According to r2SCAN meta-GGA, InLa3Pt in #11 has a worst-axis resistivity scaling figure of merit ρ_0 × λ of 30.9 ×10⁻¹⁶ Ω m² and a current spin polarization of 8 %.

At the r2SCAN meta-GGA level, Rh4Si4Zr3 in #71 shows a worst-axis resistivity scaling figure of merit ρ_0 × λ of 27.7 ×10⁻¹⁶ Ω m².